Computed values

According to r2SCAN, Zn in dilute solid solution in NbHf4C4N in Cm, no. 8 has a heat of solution of Zn on Nb's site of 2.64 eV, a heat of solution of Zn on Nb's site at saturation of 2.64 eV and a change of volume by one atom of Zn on Nb's site of 1.7 Å³.